{"formula": "Zn23Cr7HfGeN32", "sg": "Cm", "xc": "r²SCAN", "density [g/cm³]": 5.82, "energy above competing phases [meV/atom]": 30, "cohesive energy [eV/atom]": 3.77}
{"formula": "Sc6Zr2WC8", "sg": "P-31m", "xc": "r²SCAN", "density [g/cm³]": 5.38, "energy above competing phases [meV/atom]": 56, "cohesive energy [eV/atom]": 6.78, "states at Fermi level [per eV per atom]": 0.15}